At the r²SCAN level, a neutral Te vacancy in Rb2TeBr4I2 (I4/m) (36-atom cell, from the pure elements) shows a defect formation enthalpy ΔH_f of 2.40 eV.

At the r²SCAN+SOC level, neutral Au on the Hf site (Au_Hf) in Au2Ge4HfZr (P4mm) (32-atom supercell, elemental reference states) (remark: doubtful: it includes the strain energy of another functional's geometry) shows a defect formation enthalpy ΔH_f of 3.20 eV.

According to r²SCAN, a neutral Ta-site vacancy (V_Ta) in NbO6Ta2 (P42/mnm) (36-atom supercell, elemental reference states) has a defect formation enthalpy ΔH_f of 1.79 eV.

According to GGA-PBEsol, neutral C on the Ge site (C_Ge) (next to 3 Ge and 1 Si) in CGe3Si2 (P3m1) (24-atom supercell, elemental reference states) has a defect formation enthalpy ΔH_f of 0.68 eV.

According to HSE, neutral In on the P site (In_P) in Al2In2N3P (Pm) (32-atom supercell, elemental reference states) (remark: doubtful: it includes the strain energy of another functional's geometry) has a defect formation enthalpy ΔH_f of 1.53 eV.

According to MACE-MPA-0 (machine-learned potential), a neutral Cr-site vacancy (V_Cr) in CrGaMgS4 (Imma) (28-atom supercell, elemental reference states) has a defect formation enthalpy ΔH_f of 4.29 eV.

At the r²SCAN+D3(BJ) level, neutral interstitial O (O_i) in CaO4S (I41/a) (24-atom supercell, elemental reference states) shows a defect formation enthalpy ΔH_f of 2.54 eV.

At the r²SCAN+D3(BJ)-ATM level, a neutral Cu-on-As antisite in SrCuAs (I41md) (54-atom cell, from the pure elements) shows a defect formation enthalpy ΔH_f of 3.31 eV.

According to r²SCAN, a neutral Sc-site vacancy (V_Sc) (next to 8 In and 4 Sc) in AlIn2Sc3 (P4/mmm) (24-atom supercell, elemental reference states) has a defect formation enthalpy ΔH_f of 1.30 eV.

According to PET-MAD-S 1.6 (machine-learned potential), neutral Hf on the Ta site (Hf_Ta) in HfS2TaTe2 (P3m1) (24-atom supercell, elemental reference states) (remark: doubtful: it includes the strain energy of another functional's geometry) has a defect formation enthalpy ΔH_f of -1.76 eV.

At the WC level, neutral Cd on the Te site (Cd_Te) in Cd3S2Te (P63mc) (48-atom supercell, elemental reference states) (remark: doubtful: it includes the strain energy of another functional's geometry) shows a defect formation enthalpy ΔH_f of 2.57 eV.

According to SCAN+rVV10, a neutral Au vacancy (7-fold site) in Au7Al3 (P63mc) (40-atom cell, Al-rich) (remark: doubtful: it includes the strain energy of another functional's geometry) has a defect formation enthalpy ΔH_f of 0.56 eV.